* PbZrO2Se (P4/mmm), 12 GPa: DFT-PBEsol hole mass (harmonic mean over directions) 0.150 m_e
* Mg2Cd3Hg3Se8 (P222): DFT-PBE hole mass (harmonic mean over directions) 0.131 m_e
* ordered Sn0.25Si0.75O2 (P3), in the GeSi3O8 lattice: DFT-r2SCAN hole mass (harmonic mean over directions) 2.285 m_e
* BeIn2P2S (P-6m2): DFT-r2SCAN hole mass (harmonic mean over directions) 0.369 m_e